Computed values

ωB97X-D3(BJ) gives the gas-phase protolysis Pt(CH2CHCH2)2 + N2H4 → Pt(CH2CHCH2)(NH2NH) + CH3CHCH2 a length of the newly formed Pt–N bond in the first product of 2.03 Å, a Pt-N Mayer BO (bond formed, product 1) of 1.26, a charge on Pt in the first product from Hirshfeld population analysis of 0.23 e, a new H–C bond length in the second product of 1.10 Å and a H–C Mayer bond order in the second product (new bond) of 0.96.
PBE0-D3(BJ) predicts that gaseous Pt(Me-amd)2 (Me-amd: N,N'-dimethylacetamidinato) has a Pt-L bond length (L bound through N) of 2.031 Å, an IAO net atomic charge on the central platinum atom of 0.61 e and a q(Pt) of the central atom from Bader analysis of 0.72 e.